Computed values

Formula  Space group  Theory  Remark  Result  experiment
orthorhombic intermetallic NbRh<sub>3</sub>Zn<sub>2</sub>  Cmmm, No. 65  DFT (r2SCAN)  -  450 nm reflectance 54 %; 550 nm reflectance 51 %; 633 nm reflectance 48 %; 650 nm reflectance 48 %  -
Hf2NbRh5  Pbam  DFT (r2SCAN)  -  theoretical electronic band gap E<sub>g</sub> with SOC included 0.00 eV  -
Ca2TiNbO6  P21/m  r²SCAN+U shifted to the HSE06 gap  -  theoretical energy difference ΔE (absorption onset minus band gap) 0.42 eV; direct absorption onset at α = 10 μm⁻¹ 1.76 eV; absorption coefficient at 589 nm from direct transitions 17 per μm; maximum theoretical PV efficiency for a 0.5-micrometer-thick absorber (direct absorption only) 22.3 %  -
tetragonal lutetium manganese germanide (LuMn<sub>2</sub>Ge<sub>2</sub>)  I4/mmm, No. 139  DFT (r2SCAN)  -  450 nm reflectance 46 %; 550 nm reflectance 45 %; 633 nm reflectance 47 %; 650 nm reflectance 48 %  -
monoclinic intermetallic Zr<sub>2</sub>AuGa<sub>3</sub>  Cm, No. 8  DFT (r2SCAN)  -  unscreened plasma energy of the conduction electrons 3.16 eV; smallest principal value of unscreened ħω_p 2.88 eV; lowest plasmon energy 15.07 eV; solar-weighted absorptance of an optically thick sample 46 %; VLT (10 nm film) 22 %; hyperbolic bandwidth 0.00 eV  -
triclinic AgPS<sub>4</sub>  P-1, No. 2  r²SCAN+rVV10  -  C<sub>44</sub> 16.7 GPa; C<sub>55</sub> 11.9 GPa; C<sub>66</sub> 11.5 GPa; C<sub>14</sub> 7.7 GPa; C<sub>15</sub> -7.1 GPa; C<sub>16</sub> -5.9 GPa  -
tetragonal iron palladium telluride (FePd<sub>6</sub>Te)  P4/mmm, No. 123  DFT (r2SCAN)  -  colour parameter L* 84; CIE 1976 a* coordinate 1; b* value 1; chroma (C*<sub>ab</sub>) 1  -
Co(BF4)F  C2/c  hybrid DFT (HSE06)  -  theoretical bandgap energy 5.03 eV  -
monoclinic titanium vanadium sulfide (Ti<sub>2</sub>VS<sub>4</sub>)  C2/m, No. 12  hybrid DFT (HSE06)  -  theoretical bandgap energy 0.55 eV  -
tetragonal ruthenium tantalum germanide (Ru<sub>2</sub>TaGe)  I4/mmm, No. 139  DFT (r2SCAN)  -  volume 14.7 Å³/atom  -
Ag2MnSnS4  I-4  DFT (r2SCAN)  -  B<sub>0</sub> 58 GPa  -
hexagonal intermetallic Y<sub>7</sub>Ni<sub>3</sub>  P6<sub>3</sub>mc, No. 186  DFT (r2SCAN)  -  closest Y–Ni contact distance 2.76 Å  -
trigonal cesium potassium cerium fluoride (CsKCeF<sub>6</sub>)  P-31c, No. 163  DFT (r2SCAN)  -  formation enthalpy -3.58 eV atom⁻¹  -
tetragonal zirconium telluride (ZrTe<sub>4</sub>)  P4/mcc, No. 124  r²SCAN+rVV10  -  absorptive part of the interband relative permittivity at 3 eV 14; absorptive part of the interband relative permittivity at 5 eV 7.4  -
tetragonal terbium manganese oxide (TbMnO<sub>4</sub>)  I4<sub>1</sub>/amd, No. 141  r²SCAN+U shifted to the HSE06 gap  4f levels left out  direct absorption onset at α = 1 μm⁻¹ 3.34 eV; theoretical energy difference ΔE (absorption onset minus band gap) 0.21 eV; direct absorption onset at α = 10 μm⁻¹ 3.41 eV; absorption coefficient at 589 nm from direct transitions 0.00 per μm; maximum theoretical PV efficiency for a 0.5-micrometer-thick absorber (direct absorption only) 1.9 %  -
orthorhombic strontium gallium arsenide (Sr<sub>3</sub>GaAs<sub>3</sub>)  Cmce, No. 64  r²SCAN+rVV10  -  E<sub>hull</sub> 0.0 meV atom⁻¹; E<sub>coh</sub> 3.81 eV atom⁻¹; mass per unit volume 4.66 g/cm3  Sr3GaAs3 (orthorhombic): density 4.63 g/cm³ (200 K, X-ray density)